Simulation summary

Formula; Symmetry; Theory; Result
C14H11IN2S; #2; r2SCAN+rVV10; calculated bandgap 2.70 eV
IrNb3S8; #12; r2SCAN+rVV10; "interband ε2 at 3 eV 5.4; interband ε2 at 5 eV 9.7"
NiSeO4; Cmcm; r2SCAN+U; bulk modulus 83 GPa
TlPb3Br7; C2/m; r2SCAN+rVV10; average electron effective mass 0.57 m_0
Sc4Zr2Ge3C3; #15; r2SCAN; "partial DOS of Sc 3d states at EF per eV and Sc atom 0.52; partial DOS of Zr 4d states at EF per eV and Zr atom 0.63; partial DOS of Ge 4s states at EF per eV and Ge atom 0.012; partial DOS of Ge 4p states at EF per eV and Ge atom 0.21; partial DOS of C 2p states at EF per eV and C atom 0.047"
CeCr4Am3O12; #6; HSE06; calculated bandgap 2.10 eV
ZrV4Mo5; P4/mmm; r2SCAN; "400–700 nm absorption cross section per volume of a sphere in water in the small-particle limit 11 μm²/μm³; 700–1350 nm absorption cross section per volume of a sphere in water in the small-particle limit 3.6 μm²/μm³"
BaMgPt2In; #119; r2SCAN; "magnitude of CQ(Mg) 2.39 MHz; Mg NQR frequency ν_NQR (highest line) 0.717 MHz; indium electric field gradient (Vzz) 1.09 ×10²¹ V/m²; η of the EFG at In 0.00; magnitude of CQ(In) 20.4 MHz; In NQR frequency ν_NQR (highest line) 3.40 MHz"
BaScMgBi2; #119; r2SCAN+rVV10; "stiffness coefficient c11 70.0 GPa; stiffness coefficient c12 25.2 GPa; stiffness coefficient c13 23.1 GPa; stiffness coefficient c33 59.7 GPa; stiffness coefficient c44 13.6 GPa; stiffness coefficient c66 29.6 GPa"
HfZr2Se6; #162; r2SCAN+rVV10; "mh* (ab plane) 1.5 m_0; c-axis hole effective mass 0.24 m_0"
BiCrNbO6; #35; r2SCAN+U; volume per atom 12.2 Å³ per atom
Cs3GeS3; #12; r2SCAN+rVV10; "Pugh's ratio B/G 1.83; longitudinal sound velocity 3.10 km/s; transverse sound velocity 1.74 km/s; average acoustic velocity 1.94 km/s; Debye characteristic temperature 177 K; κ_min 0.35 W/(m K)"